Simulation summary

[r2SCAN, harmonic] Sc3BO6 (Pnma): lowest optical phonon at Γ (negative if imaginary) by r2SCAN = 117 cm⁻¹, highest phonon at Γ without the LO shift by r2SCAN = 977 cm⁻¹, lowest phonon among the waves that double the cell (negative if imaginary) by r2SCAN = 72 cm⁻¹, most imaginary phonon (negative, or 0 if there is none) by r2SCAN = 0 cm⁻¹, top of the phonon spectrum by r2SCAN = 1076 cm⁻¹, mean phonon frequency by r2SCAN = 449 cm⁻¹
[r2SCAN+rVV10] wurtzite-kesterite CZGS: shear modulus = 37 GPa, Young's modulus = 97 GPa
[r2SCAN+rVV10] LaGaTeO6 (P-31c): volume = 13.3 Å³ per atom
[HSE06] Ba4Sb2O (I4mm): calculated least direct gap = 1.17 eV
[HSE06] TbAlSn2O7 (P2_1/c) (remark: 4f levels left out): calculated band gap = 4.00 eV
[the study of doping limits (r2SCAN, against HSE06's band edges)] stannite CuZn2InS4 (I-42m): n-type doping limit below the conduction-band bottom = 0.436 eV, p-type doping limit above the valence-band top = 0.43 eV
[r²SCAN] Ca12ZrTi11(BO3)24 (P-1): volume = 10.5 Å³ per atom
[the study of a defect (r2SCAN+rVV10, against HSE06's band edges)] CdBe4Te5 (I-4m2), silver at the cadmium position: defect's formation energy in mid-gap, under the growth that favours it = -0.53 eV
[BEEF-vdW] LaMg11Hg (C2/m): volume = 24.2 Å³ per atom
[PBEsol] Mn16Rh15GaSi16 (Cm): formation energy = -0.52 eV per atom
[r²SCAN] inverse Heusler Fe2CoGa: density = 8.51 g/cm³, energy above competing phases = 70 meV/atom, cohesive energy = 4.33 eV/atom, states at Fermi level = 0.69 per eV per atom
[r²SCAN] Gd2Ti2O7 (gadolinium titanate) (Fd-3m): density = 6.58 g/cm³, energy above competing phases = -7 meV/atom, cohesive energy = 6.98 eV/atom; vs expt.: density 6660 kg/m³
[r²SCAN] Sc8OsV7O32 (C2): density = 4.70 g/cm³, energy above competing phases = 46 meV/atom, cohesive energy = 6.40 eV/atom
[r²SCAN] Pd3Zn (Pm-3m): formation energy = -0.31 eV per atom
[r²SCAN] LaNi3B (Imma): volume = 14.3 Å³ per atom
[DD-RSH-CAM with spin-orbit coupling] K2Sn2S3 (I2_13): calculated band gap = 1.74 eV